Formula; System; Functional; Ir–OH₂ distance [Å]
[Ir(H2O)6]3+ (solvent: water); octahedral coordination, spin singlet; B3LYP-D4/C-PCM with no outer waters; 2.060